With r²SCAN+U, we obtain for La5Mo2O12 (C2) a bulk modulus B_0 of 136 GPa.
Calculations on triclinic BiTaO4 with r²SCAN yield a bulk modulus B_0 of 102 GPa.
With r²SCAN+rVV10, we obtain for Cu2Ga2SeS3 (C2) a bulk modulus B_0 of 85 GPa.
Calculations on Ti11O18 (P1) with r²SCAN+rVV10 yield a bulk modulus B_0 of 211 GPa.
With r²SCAN, we obtain for ScHfSn (P4/nmm) a bulk modulus B_0 of 88 GPa.
Calculations on inverse perovskite La3InN with r²SCAN+rVV10 yield a bulk modulus B_0 of 72 GPa.
With GGA-PBEsol, we obtain for Y2Ir5B4 (Fmmm) a bulk modulus B_0 of 234 GPa.
Calculations on NiAl2 (Fm-3m) with r²SCAN yield a bulk modulus B_0 of 123 GPa.
Calculations on Cs2Hg3Se4 (Ibam) with r²SCAN+rVV10 yield a bulk modulus B_0 of 25 GPa.
Calculations on W2GaC (P63/mmc) with r²SCAN yield a bulk modulus B_0 of 226 GPa.
With r²SCAN+rVV10, we obtain for RbGaGeAs4 (Pnma) a bulk modulus B_0 of 29 GPa.
With r²SCAN, we obtain for YNi2Si2 (I4/mmm) a bulk modulus B_0 of 146 GPa.
Calculations on LiSr2Nb3O10 (I-4m2) with r²SCAN yield a bulk modulus B_0 of 86 GPa.
With r²SCAN, we obtain for TaW4 (I4/m) a bulk modulus B_0 of 296 GPa.
Calculations on alpha-BaHf(PO4)2 with r²SCAN+rVV10 yield a bulk modulus B_0 of 64 GPa.
Calculations on Tl3TaSe4 (I-43m) with r²SCAN+rVV10 yield a bulk modulus B_0 of 26 GPa.
With r²SCAN+rVV10, we obtain for Pt2SnTe3 (P-3m1) a bulk modulus B_0 of 61 GPa.
Calculations on SrZrSi2O7 (P21/c) with r²SCAN yield a bulk modulus B_0 of 108 GPa.
With r²SCAN, we obtain for Hg2NiTeO6 (R-3) a bulk modulus B_0 of 156 GPa.
Calculations on Ag13Ga5 (Pm) with r²SCAN+rVV10 yield a bulk modulus B_0 of 108 GPa.
Calculations on Na3SmBr6 (R3) with r²SCAN yield a bulk modulus B_0 of 19 GPa.
With r²SCAN, we obtain for BaCr2O4 (Pmmn) a bulk modulus B_0 of 129 GPa.
Calculations on As2Se2S (C2/m) with r²SCAN+rVV10 yield a bulk modulus B_0 of 25 GPa.
Calculations on CdInSbTe (Pmm2) with r²SCAN yield a bulk modulus B_0 of 40 GPa.
With r²SCAN, we obtain for CuZn2InS4 (Pmn21) a bulk modulus B_0 of 76 GPa.
With GGA-PBEsol, we obtain for Y15CrAu16 (Fm-3m) a bulk modulus B_0 of 96 GPa.
With r²SCAN+rVV10, we obtain for Ag2BeGeS4 (I-4) a bulk modulus B_0 of 74 GPa.
Calculations on NaCuIn2Te4 (I-4) with r²SCAN+rVV10 yield a bulk modulus B_0 of 38 GPa.
Calculations on LuTaGe (P4/nmm) with r²SCAN yield a bulk modulus B_0 of 122 GPa.
With r²SCAN, we obtain for Gd3YO6 (Ia-3) a bulk modulus B_0 of 143 GPa.
Calculations on TiRu7O16 (Immm) with r²SCAN yield a bulk modulus B_0 of 262 GPa.
With r²SCAN+rVV10, we obtain for Hf2S3 (C2/m) a bulk modulus B_0 of 95 GPa.